DFT results

Formula, System, Method, Remark, Result
reaction Rh(C2H4)2(acac)* → Rh(CH3C(O)CHC(CH2)O)(C2H4)2* + H* on Rh(211) precovered with 1.7 acac per nm², "1.78 nm² cell, acac: acetylacetonate", optB88-vdW//rev-vdW-DF2, the same calculation in rev-vdW-DF2 missed its lab check on clean surfaces' barriers, forward activation barrier from the adsorbed reactant 0.82 eV
reaction Co(iPr-amd)2* → Co(iPr-amd)* + iPr-amd* on Si-terminated CoSi2(111) precovered with 5.4 Cl per nm², "1.49 nm² cell, iPr-amd: N,N'-diisopropylacetamidinate", rev-vdW-DF2, "this method missed its lab check on clean surfaces' barriers; includes a transfer of charge that depends on the cell, and is probably overstated; a lower path may have been missed", forward activation barrier from the adsorbed reactant 2.33 eV
CH2C(C)CC* dissociation to CHC(C)CC* + H* on the RuAl(110) surface exposing both Al and Ru, -, r2SCAN+rVV10//rev-vdW-DF2, the same calculation in rev-vdW-DF2 missed its lab check; the slab's lower magnetic state isn't used, forward activation barrier from the adsorbed reactant 1.07 eV
reaction CH3OH* → CH3* + OH* on Ir(211) precovered with 1.6 (MeCp) per nm², 1.82 nm² cell, rev-vdW-DF2, "this method missed its lab check on clean surfaces' barriers; a lower path, on which other bonds change too, may exist", forward activation barrier from the adsorbed reactant 1.46 eV; reverse activation barrier from the separately adsorbed products 2.60 eV; transition-state energy relative to the gas-phase reactant 0.67 eV
reaction SiI4* → SiI3* + I* on Si-terminated ZrSi2(021) (axes c < a < b), -, RPBE//rev-vdW-DF2, it probably has a faster way to split, forward activation barrier from the adsorbed reactant 0.16 eV; transition-state energy relative to the gas-phase reactant 0.21 eV
the reaction CH3OH* → CH3O* + H* on Ru(10-15) precovered with 8.9 CO per nm², 1.35 nm² cell, RPBE//rev-vdW-DF2, "the layer rearranges into a higher form than its reference, and a lower one may exist; the search may have missed a lower arrangement of the layer; the reactant is unbound in this method, so this means little", forward activation barrier from the adsorbed reactant 0.61 eV
reaction Hf(CH3O)(MeCp)2(CH3)(NH2)* → Hf(CH3O)(MeCp)2(NH2)* + CH3* on Hf/N-terminated HfN(100), -, rev-vdW-DF2, "this method missed its lab check; only an estimate, as no saddle converged", forward activation barrier from the adsorbed reactant 0.99 eV
the reaction MoCp2Cl2* → MoCp2Cl* + Cl* on Mo(110) precovered with 11.4 H per nm², 1.75 nm² cell, RPBE//rev-vdW-DF2, an adsorbed state may be short-lived; the top lies below the separated reactants or products, forward activation barrier from the adsorbed reactant -0.07 eV
"adsorbed P(CH3)2 splitting into adsorbed PCH3 and CH3 on the η2-CuAl(001) slab (Al/Cu-terminated, axes b < c < a)", -, optB88-vdW//rev-vdW-DF2, the same calculation in rev-vdW-DF2 missed its lab check, forward activation barrier from the adsorbed reactant 1.83 eV
surface step Cu(acac)2* → Cu(acac)* + acac* on a θ-CuAl2(001) slab with Al termination carrying 3.8 preadsorbed CH3 per nm², "1.83 nm² cell, acac: acetylacetonate", RPBE//rev-vdW-DF2, the surface itself rearranges; an adsorbed state may be short-lived; it may split as it lands; the search may have missed a lower arrangement of the layer, forward activation barrier from the adsorbed reactant 0.33 eV
SiH3Cl* → SiH2Cl* + H* on the Si-terminated tetragonal MoSi2(112) surface with 4.0 N(CH3)2/nm² preadsorbed, 1.24 nm² cell, optB88-vdW//rev-vdW-DF2, the same calculation in rev-vdW-DF2 missed its lab check on clean surfaces' barriers, forward activation barrier from the adsorbed reactant 0.78 eV; reverse activation barrier from the separately adsorbed products 1.27 eV; transition-state energy relative to the gas-phase reactant 0.36 eV
surface reaction ZrHF3* → ZrF3* + H* on aluminum-terminated D023-ZrAl3(110), -, r2SCAN+rVV10//rev-vdW-DF2, the same calculation in rev-vdW-DF2 missed its lab check, forward activation barrier from the adsorbed reactant 0.80 eV